First-principles data

Si₂H₆ on bare La₂O₃(0001) in its hexagonal polymorph, coverage 0.83 per nm², intact; r2SCAN+rVV10 (remark: at best metastable, as a reacted form is lower in r2SCAN+rVV10); closest bonding distance of adsorbate H to surface La 2.42 angstrom; closest bonding distance of adsorbate Si to surface O 1.71 angstrom; largest change in Si-H bond length on adsorption 0.129 angstrom; largest Si-Si bond length change upon adsorption 0.053 angstrom